Compound	Symmetry	System	Method	Result
trigonal hafnium zirconium selenide HfZr3Se8	No. 164	(0001) in-plane biaxial strain of +1.6%, no out-of-plane cell relaxation	PBE+D3(BJ)	E_strain 5.222 meV/atom; average in-plane normal stress (+ tensile, − compressive) 2.079 GPa
monoclinic AlB5N6	No. 8	-1.2% (100) biaxial strain	GFN1-xTB (tight binding)	E_strain 4.309 meV/atom; average in-plane normal stress (+ tensile, − compressive) -8.749 GPa
anatase HfO2	I41/amd	+1.2% shear strain between [110] and [001]	PET-OMat-S+D3(BJ) (machine-learned potential)	E_strain 0.181 meV/atom; τ 0.327 GPa
rhombohedral Tl4AsF	No. 166	[11-20] axis strained uniaxially by +3%	SevenNet-0 (machine-learned potential)	E_strain -1.134 meV/atom; applied uniaxial stress (σ > 0 for tension) -0.156 GPa
orthorhombic intermetallic FePtPdNi	No. 47	(100) in-plane biaxial strain of +2.4%, no out-of-plane cell relaxation	EAM (force field)	E_strain 18.25 meV/atom; average in-plane normal stress (+ tensile, − compressive) 8.957 GPa
orthorhombic In4P3Sb	No. 38	[010] axis strained uniaxially by -1.2%	SevenNet-0 (machine-learned potential)	E_strain 0.647 meV/atom; applied uniaxial stress (σ > 0 for tension) -0.605 GPa
trigonal dilithium hexafluorozirconate	No. 162	(0001) in-plane biaxial strain of +1%, no out-of-plane cell relaxation	PBEsol	E_strain 0.812 meV/atom; average in-plane normal stress (+ tensile, − compressive) 1.192 GPa
cubic SnSi3Ge4	No. 215	-1.5% (111) biaxial strain	CHGNet 0.3.0 (machine-learned potential)	E_strain 1.489 meV/atom; average in-plane normal stress (+ tensile, − compressive) -0.765 GPa